First-principles data

Calculations on SrCaCuP2O8 (space group No. 2) with r2SCAN+U yield a magnitude of the Ca quadrupole coupling constant of 1.91 MHz, a maximum calcium nuclear quadrupole resonance (NQR) frequency of 0.403 MHz, a Vzz at the Cu nucleus of -14.6 ×10²¹ V/m², a (Vxx − Vyy)/Vzz at the Cu site of 0.11, a magnitude of the Cu quadrupole coupling constant of 77.9 MHz and a maximum copper nuclear quadrupole resonance (NQR) frequency of 39.0 MHz.
Calculations on Au3Ca2Ge2 (space group No. 12) with r²SCAN yield a magnitude of the Ge quadrupole coupling constant of 43.4 MHz and a maximum germanium nuclear quadrupole resonance (NQR) frequency of 7.06 MHz.